Computed values

DFT (PBEsol) gives the band of the bend of OH bonded to Si (mixed with the Si-O stretch of OH bonded to Si; 3 modes per cell) at the reacting site after the step O-HfCl3* + O → O-HfOCl2* + Cl (earlier: HfCl4 binds at O-H and loses Cl as HCl) on Q³ α-cristobalite SiO2(101) surface (4.9 SiOH nm⁻²) (simulation cell of 1.6 nm²) (remark: not checked against measurements; the product may have lower forms) an IR intensity per cell with the field normal to the surface of 190 km/mol.